r2SCAN+U fit to orders gives K<sub>3</sub>Cr<sub>4</sub>F<sub>12</sub> (P1) (transition: Curie) a θ<sub>CW</sub> (fit to energies of magnetic configurations) of 352 K, a magnon bandwidth from energy mapping of 123 meV and a spin wave stiffness coefficient from exchange constants fitted to spin configurations of 84 meV Å².
optB86b-vdW gives NBrCl<sub>4</sub> (R3m) a mean atomic volume of 25.0 A^3/atom.
r²SCAN gives KPt2Be2 (I4/mmm) a theoretical E<sub>gap</sub> of 0.00 eV.
PBE predicts that ZrPdSn (F-43m) has a total magnetic moment per atom of 0.00 Bohr magnetons per atom.
r2SCAN+rVV10 gives LaScAs (I4/mmm) a mean atomic volume of 24.9 A^3/atom.
PBE predicts that Ba<sub>2</sub>ZnSb<sub>2</sub> (Ibam) has a formation energy from the elements of -0.90 eV atom⁻¹.
r2SCAN+U predicts that Na2VF4 (Pbam) has a mean atomic volume of 12.3 A^3/atom.
r2SCAN+U predicts that MnF<sub>4</sub> (Cmce) has a maximum on-site magnetic moment of 2.35 μB, a magnetisation μ<sub>0M</sub> of 0.00 T and an energy by which FM order is favored over the best competing order of -9.8 meV per magnetic atom.